First-principles data

With r2SCAN+rVV10, we obtain for a ferroelectric Pca2_1 Hf$_{0.5}$Zr$_{0.5}$O$_{2}$(001) film sandwiched between W(110) electrodes under short-circuit conditions (8 cation planes thick, ordered alloy, bcc W strained to fit the film, abrupt single-domain model, polarization counted from cubic fluorite, with Ta in place of all the outermost cations and 1/2 O added for each outermost cation at its top interface, polarized toward the top interface, planes counted from the interface that the polarization points away from) (remark: not checked against measurements) an out-of-plane polar cation-anion offset in cation plane 2 of 0.26 Å, an out-of-plane polar cation-anion offset in cation plane 3 of 0.28 Å, an out-of-plane polar cation-anion offset in cation plane 4 of 0.28 Å, an out-of-plane polar cation-anion offset in cation plane 5 of 0.28 Å, an out-of-plane polar cation-anion offset in cation plane 6 of 0.29 Å and an out-of-plane polar cation-anion offset in cation plane 7 of 0.29 Å.